CH$_2$C adsorbed on Al/Cu-terminated η2-CuAl (001) (b < c < a axis convention) / r²SCAN+rVV10//rev-vdW-DF2 (remark: the same calculation in rev-vdW-DF2 missed its lab check) / E$_f$ (vs. CH$_4$(g), H$_2$(g)) 3.31 eV
p(2×2) asymmetric-dimer reconstruction of clean Ge(100), surface Ge atom (bonded to 3 Ge, and to C of the adsorbate; 0.6 Å below the adsorbate-free surface's top heavy atom) beside intact adsorbed pyrrole, at a coverage of 0.78/nm² / r²SCAN on r²SCAN+rVV10 geometries / ground-state Bader charge of Ge 0.18 e / final-state partial charge on Ge from Bader analysis, including the charge of the core hole -0.06 e
P-for-Ti substitutional defect at the coincidence heterointerface between C54 TiSi$_2$(001) and two stacked graphene sheets, one solute per 0.59 nm², 1:4 surface-cell ratio, relative rotation 0.1°, graphene under -2.8% and -3.4% strain, lattice constants a < b < c / r²SCAN+rVV10 (remark: the same calculation in r2SCAN missed its lab check; an idealized interface, with no sites tried inside the graphene; may depend strongly on the coverage; the fracture surfaces are metastable) / Δ(2γ_int) per solute atom in the Rice-Wang model, solute on the TiSi$_2$ fracture surface (negative = embrittling) -0.64 eV / change in interfacial work of separation ΔW$_{sep}$ per area, solute on the TiSi$_2$ side after fracture -0.17 J/m2
hafnium zirconate [Pc, no. 7], La at the Zr position complexed with Y at the Hf position, polar orthorhombic phase, Hf and Zr in alternate (001) planes, charge -1, spin 1/2, about C1 symmetry, nucleus: Zr with 7 O at 2.03 to 2.31 Å, 2.13 Å from the atom with the most spin / DD-PBE0 on HSE06 geometries (remark: this charge is never the stable one) / spin-up minus spin-down electron count in the atom's Voronoi cell -0.012 electrons
amorphous Al2O3 with 7.2 OH per nm², In atom (in C2H6In; bonded to 2 C, and to 2 O of the surface) of the adsorbed product of the step O-H* + InMe3 → O-InMe2* + CH4, coverage 0.90 per nm² / r²SCAN ΔSCF on r²SCAN+rVV10 geometries (remark: its lab check passed, but had no case like this; one small patch, and a learned potential made the glass; the surface is metastable, as it has a lower form; its calibration, in a metal, may not carry over; the product may have lower forms) / In 3d5/2 binding energy (referenced to the vacuum level of the adsorbate-free surface, calibrated to one measured line) 450.22 eV
reaction Ru(tmm)(CO)3* + O* → Ru(CO)3* + CH2C(CH2)CH2O* on Ru(10-11), tmm: trimethylenemethane / optB88-vdW//rev-vdW-DF2 (remark: the same calculation in rev-vdW-DF2 missed its lab check; only an estimate, as no saddle converged) / activation barrier from reactants adsorbed at infinite separation 1.66 eV
dipalladium silicide [P$\bar{6}$2m, no. 189], W at the Pd position, most stable of the symmetry-inequivalent sites, chemical-potential limits from the pure elements or the onset of spontaneous vacancies, other compounds neglected / PBEsol on r²SCAN geometries (remark: not checked against measurements) / W impurity formation energy in the Pd-rich limit, referenced to bulk W 2.44 eV / W impurity formation energy in the Si-rich limit, referenced to bulk W 1.29 eV
monoclinic HfO2 [P21/c], W on Hf's site next to a vacancy of Hf, charge -3, spin 1/2, about C1 symmetry, nucleus: O with 1 W at 1.96 Å and 2 Hf at 2.09 to 2.15 Å, 1.96 Å from the atom with the most spin / HSE06 / a$_{iso}$(¹⁷O) 0.12 MHz / ¹⁷O dipolar hyperfine coupling T (A∥ = a$_{iso}$ + 2T) -5.72 MHz / eQV_zz/h at the ¹⁷O nucleus -2.97 MHz / η$_Q$ 0.77 / spin-up minus spin-down electron count in the atom's Voronoi cell 0.044 electrons / N$_p$↑ − N$_p$↓ in the atom's PAW sphere 0.013 electrons